DFT results

- a free-standing (011) film of 8 cation layers cut from polar orthorhombic (Pca21) Hf0.5Zr0.5O2, polar axis c, Hf and Zr in alternate planes, in-plane lattice relaxed, with areas as cut, with 1 × (OH⁻ added on the positive face and H⁺ added on the negative face) per 37 Å² cell: r2SCAN+rVV10 (remark: not checked against measurements) effective coordination number in cation layer 7 (counted from the polarization's positive face) 6.8, effective coordination number in cation layer 8 (counted from the polarization's positive face) 5.3
- substrate-free ZrO2 film 7 cation layers thick, cut parallel to the (100) plane of the antipolar Pbca crystal, indexed on a 10.1 × 5.3 × 5.1 Å cell, bare: r2SCAN+rVV10 (remark: not checked against measurements) effective coordination number in cation layer 7 (counted from the face with the higher vacuum level) 5.4
- a free-standing (011) film of 8 cation layers cut from polar orthorhombic (Pca21) HfO2, polar axis c, 1×2 cell, with 3 × (F⁻ added on the positive face and O replaced by F on the negative face) per 74 Å² cell: r2SCAN+rVV10 (remark: not checked against measurements; it may have no barrier to the lower form; only metastable) effective coordination number in cation layer 7 (counted from the polarization's positive face) 6.5, effective coordination number in cation layer 8 (counted from the polarization's positive face) 5.3